Computed values

orthorhombic Li4V(BO3)2 (space group Pnnm, No. 58); r2SCAN+U shifted to the HSE06 gap; onset of direct absorption at 1 per μm 4.46 eV; theoretical onset above band gap 0.38 eV; onset of direct absorption at 10 per μm 7.42 eV; direct absorption at 589 nm 0.00 per μm; efficiency of an ideal solar cell 0.5 μm thick by direct absorption 0.0 %
Sn3BrF5 (space group P21/c); r2SCAN shifted to the HSE06 gap; onset of direct absorption at 1 per μm 3.97 eV; theoretical onset above band gap 0.01 eV; onset of direct absorption at 10 per μm 4.26 eV; direct absorption at 589 nm 0.00 per μm; efficiency of an ideal solar cell 0.5 μm thick by direct absorption 0.0 %
rhombohedral NaDyIn2Cl6 (space group R3, No. 146); r2SCAN+rVV10 shifted to the HSE06 gap (remark: 4f levels left out); onset of direct absorption at 1 per μm 4.49 eV; theoretical onset above band gap 0.05 eV; onset of direct absorption at 10 per μm 4.61 eV; direct absorption at 589 nm 0.00 per μm; efficiency of an ideal solar cell 0.5 μm thick by direct absorption 0.0 %
triclinic CuMn2(AsO4)2 (space group P-1, No. 2); r2SCAN+U shifted to the HSE06 gap; onset of direct absorption at 1 per μm 2.80 eV; theoretical onset above band gap 0.09 eV; onset of direct absorption at 10 per μm 2.90 eV; direct absorption at 589 nm 0.00 per μm; efficiency of an ideal solar cell 0.5 μm thick by direct absorption 6.7 %
orthorhombic RbUTaO6 (space group Imma, No. 74); r2SCAN shifted to the HSE06 gap; onset of direct absorption at 1 per μm 4.18 eV; theoretical onset above band gap 0.60 eV; onset of direct absorption at 10 per μm 4.42 eV; direct absorption at 589 nm 0.00 per μm; efficiency of an ideal solar cell 0.5 μm thick by direct absorption 0.0 %
orthorhombic SrTeO4 (space group Pbcn, No. 60); r2SCAN shifted to the HSE06 gap; onset of direct absorption at 1 per μm 4.91 eV; theoretical onset above band gap 0.59 eV; onset of direct absorption at 10 per μm 5.40 eV; direct absorption at 589 nm 0.00 per μm; efficiency of an ideal solar cell 0.5 μm thick by direct absorption 0.0 %
trigonal SrZnPdF6 (space group P312, No. 149); r2SCAN shifted to the HSE06 gap; onset of direct absorption at 1 per μm 4.73 eV; theoretical onset above band gap 0.58 eV; onset of direct absorption at 10 per μm 5.96 eV; direct absorption at 589 nm 0.00 per μm; efficiency of an ideal solar cell 0.5 μm thick by direct absorption 0.0 %
monoclinic CuCd(SeO3)2 (space group P21/c, No. 14); r2SCAN shifted to the HSE06 gap; onset of direct absorption at 1 per μm 4.09 eV; theoretical onset above band gap 0.08 eV; onset of direct absorption at 10 per μm 4.36 eV; direct absorption at 589 nm 0.00 per μm; efficiency of an ideal solar cell 0.5 μm thick by direct absorption 0.0 %
triclinic GeClF (space group P1, No. 1); r2SCAN+rVV10 shifted to the HSE06 gap; onset of direct absorption at 1 per μm 5.22 eV; theoretical onset above band gap 0.05 eV; onset of direct absorption at 10 per μm 5.28 eV; direct absorption at 589 nm 0.00 per μm; efficiency of an ideal solar cell 0.5 μm thick by direct absorption 0.0 %
monoclinic Cs2PaCl2F4 (space group C2/m, No. 12); r2SCAN+rVV10 shifted to the HSE06 gap; onset of direct absorption at 1 per μm 4.82 eV; theoretical onset above band gap 1.23 eV; onset of direct absorption at 10 per μm 8.16 eV; direct absorption at 589 nm 0.00 per μm; efficiency of an ideal solar cell 0.5 μm thick by direct absorption 0.1 %
Cm(CO3)F (space group P-62m); r2SCAN shifted to the HSE06 gap; onset of direct absorption at 1 per μm 6.55 eV; theoretical onset above band gap 0.06 eV; onset of direct absorption at 10 per μm 6.68 eV; direct absorption at 589 nm 0.00 per μm; efficiency of an ideal solar cell 0.5 μm thick by direct absorption 0.0 %
rhombohedral Mg2NCl (space group R-3m, No. 166); r2SCAN shifted to the HSE06 gap; onset of direct absorption at 1 per μm 3.69 eV; theoretical onset above band gap 0.04 eV; onset of direct absorption at 10 per μm 5.21 eV; direct absorption at 589 nm 0.00 per μm; efficiency of an ideal solar cell 0.5 μm thick by direct absorption 0.5 %
rhombohedral BaGe(BO3)2 (space group R-3, No. 148); r2SCAN shifted to the HSE06 gap; onset of direct absorption at 1 per μm 6.40 eV; theoretical onset above band gap 0.26 eV; onset of direct absorption at 10 per μm 6.86 eV; direct absorption at 589 nm 0.00 per μm; efficiency of an ideal solar cell 0.5 μm thick by direct absorption 0.0 %
monoclinic BaPbBe2F8 (space group C2/m, No. 12); r2SCAN shifted to the HSE06 gap; onset of direct absorption at 1 per μm 7.07 eV; theoretical onset above band gap 0.00 eV; onset of direct absorption at 10 per μm 7.14 eV; direct absorption at 589 nm 0.00 per μm; efficiency of an ideal solar cell 0.5 μm thick by direct absorption 0.0 %
C16H22O10Pb2 (space group P-1); r2SCAN shifted to the HSE06 gap+SOC; onset of direct absorption at 1 per μm 4.21 eV; theoretical onset above band gap 0.02 eV; onset of direct absorption at 10 per μm 4.67 eV; direct absorption at 589 nm 0.00 per μm; efficiency of an ideal solar cell 0.5 μm thick by direct absorption 0.0 %
melilite-type Pr2Be2SiO7; r2SCAN shifted to the HSE06 gap (remark: 4f levels left out); onset of direct absorption at 1 per μm 6.81 eV; theoretical onset above band gap 0.21 eV; onset of direct absorption at 10 per μm 7.17 eV; direct absorption at 589 nm 0.00 per μm; efficiency of an ideal solar cell 0.5 μm thick by direct absorption 0.0 %
rhombohedral KGaBr4 (space group R3c, No. 161); r2SCAN+rVV10 shifted to the HSE06 gap; onset of direct absorption at 1 per μm 4.94 eV; theoretical onset above band gap 0.03 eV; onset of direct absorption at 10 per μm 5.30 eV; direct absorption at 589 nm 0.00 per μm; efficiency of an ideal solar cell 0.5 μm thick by direct absorption 0.0 %
K6ICl5 (space group C2/m); r2SCAN+rVV10 shifted to the HSE06 gap; onset of direct absorption at 1 per μm 5.75 eV; theoretical onset above band gap 0.08 eV; onset of direct absorption at 10 per μm 6.85 eV; direct absorption at 589 nm 0.00 per μm; efficiency of an ideal solar cell 0.5 μm thick by direct absorption 0.0 %
monoclinic KCa2Nb3O10 (space group P21/m, No. 11); r2SCAN shifted to the HSE06 gap; onset of direct absorption at 1 per μm 4.23 eV; theoretical onset above band gap 0.78 eV; onset of direct absorption at 10 per μm 5.09 eV; direct absorption at 589 nm 0.00 per μm; efficiency of an ideal solar cell 0.5 μm thick by direct absorption 0.1 %
orthorhombic BaAl2Si3O4N4 (space group Cmc21, No. 36); r2SCAN shifted to the HSE06 gap; onset of direct absorption at 1 per μm 5.98 eV; theoretical onset above band gap 1.02 eV; onset of direct absorption at 10 per μm 6.66 eV; direct absorption at 589 nm 0.00 per μm; efficiency of an ideal solar cell 0.5 μm thick by direct absorption 0.0 %
triclinic InNpO4(OH)2 (space group P-1, No. 2); r2SCAN shifted to the HSE06 gap; onset of direct absorption at 1 per μm 3.35 eV; theoretical onset above band gap 0.22 eV; onset of direct absorption at 10 per μm 4.21 eV; direct absorption at 589 nm 0.00 per μm; efficiency of an ideal solar cell 0.5 μm thick by direct absorption 1.6 %
(H3O)(HF)F (space group P21/c); r2SCAN+rVV10 shifted to the HSE06 gap; onset of direct absorption at 1 per μm 9.87 eV; theoretical onset above band gap 0.37 eV; onset of direct absorption at 10 per μm 10.36 eV; direct absorption at 589 nm 0.00 per μm; efficiency of an ideal solar cell 0.5 μm thick by direct absorption 0.0 %
YAgP2S6 (space group P-31c); r2SCAN+rVV10 shifted to the HSE06 gap; onset of direct absorption at 1 per μm 3.24 eV; theoretical onset above band gap 0.10 eV; onset of direct absorption at 10 per μm 3.84 eV; direct absorption at 589 nm 0.00 per μm; efficiency of an ideal solar cell 0.5 μm thick by direct absorption 2.5 %
orthorhombic CsKSnO3 (space group Cmcm, No. 63); r2SCAN shifted to the HSE06 gap; onset of direct absorption at 1 per μm 4.26 eV; theoretical onset above band gap 0.45 eV; onset of direct absorption at 10 per μm 4.92 eV; direct absorption at 589 nm 0.00 per μm; efficiency of an ideal solar cell 0.5 μm thick by direct absorption 0.0 %
GdHoAg2O4 (space group P-3m1); r2SCAN shifted to the HSE06 gap (remark: 4f levels left out); onset of direct absorption at 1 per μm 4.51 eV; theoretical onset above band gap 0.72 eV; onset of direct absorption at 10 per μm 4.57 eV; direct absorption at 589 nm 0.00 per μm; efficiency of an ideal solar cell 0.5 μm thick by direct absorption 0.0 %
orthorhombic Sr3H5Cl (space group Cmcm, No. 63); r2SCAN shifted to the HSE06 gap; onset of direct absorption at 1 per μm 4.03 eV; theoretical onset above band gap 0.81 eV; onset of direct absorption at 10 per μm 4.37 eV; direct absorption at 589 nm 0.00 per μm; efficiency of an ideal solar cell 0.5 μm thick by direct absorption 0.2 %
Ba2HoTaO6 (space group I4/m); r2SCAN shifted to the HSE06 gap (remark: 4f levels left out); onset of direct absorption at 1 per μm 5.25 eV; theoretical onset above band gap 0.19 eV; onset of direct absorption at 10 per μm 5.54 eV; direct absorption at 589 nm 0.00 per μm; efficiency of an ideal solar cell 0.5 μm thick by direct absorption 0.0 %
Rb2LiNd(BO3)2 (space group Pbcm); r2SCAN shifted to the HSE06 gap (remark: 4f levels left out); onset of direct absorption at 1 per μm 6.65 eV; theoretical onset above band gap 0.60 eV; onset of direct absorption at 10 per μm 7.53 eV; direct absorption at 589 nm 0.00 per μm; efficiency of an ideal solar cell 0.5 μm thick by direct absorption 0.0 %
monoclinic C6H9N3O5S (space group Cc, No. 9); r2SCAN+rVV10 shifted to the HSE06 gap; onset of direct absorption at 1 per μm 5.31 eV; theoretical onset above band gap 0.02 eV; onset of direct absorption at 10 per μm 5.60 eV; direct absorption at 589 nm 0.00 per μm; efficiency of an ideal solar cell 0.5 μm thick by direct absorption 0.0 %
monoclinic CoSnBr6 (space group C2/c, No. 15); r2SCAN+U+rVV10 shifted to the HSE06 gap; onset of direct absorption at 1 per μm 3.02 eV; theoretical onset above band gap 0.14 eV; onset of direct absorption at 10 per μm 3.26 eV; direct absorption at 589 nm 0.00 per μm; efficiency of an ideal solar cell 0.5 μm thick by direct absorption 4.4 %
Cs3Rb3NiF8 (space group R-3m); r2SCAN+U shifted to the HSE06 gap; onset of direct absorption at 1 per μm 5.96 eV; theoretical onset above band gap 1.23 eV; onset of direct absorption at 10 per μm 8.33 eV; direct absorption at 589 nm 0.00 per μm; efficiency of an ideal solar cell 0.5 μm thick by direct absorption 0.0 %
C26H31N3O6 (space group P1); r2SCAN+rVV10 shifted to the HSE06 gap; onset of direct absorption at 1 per μm 3.97 eV; theoretical onset above band gap 0.06 eV; onset of direct absorption at 10 per μm 3.97 eV; direct absorption at 589 nm 0.00 per μm; efficiency of an ideal solar cell 0.5 μm thick by direct absorption 0.0 %